Pd6Au2In in C2/m, 197Au Mössbauer spectrum / r²SCAN / QS(Au): -0.53 mm/s / EFG tensor eigenvalue V_zz for Au: -4.96 ×10²¹ V/m² / Au quadrupolar asymmetry parameter η_Q: 0.03
Pd₆ScV in P4/mmm, no. 123 / r2SCAN+SOC / orbital moment of V for c-axis magnetisation: -0.002 μB / vanadium orbital moment m_orb for S ∥ a: 0.005 μB
CdZn2Se3 in Cc / r2SCAN+rVV10 / Se rms displacement from equilibrium along a, ⟨u_a²⟩^(1/2), at 298 K: 0.106 Å / √⟨u_b²⟩ of Se at 298 K: 0.105 Å / root-mean-square displacement of selenium along the c axis at 298 K: 0.107 Å
O₅Rb₄Ru in C2, no. 5 / r²SCAN / m_e* at 9° from [101̄]: 11 m₀ / m_e* at 18° from [101]: 28 m₀ / electron effective mass along b: 44 m₀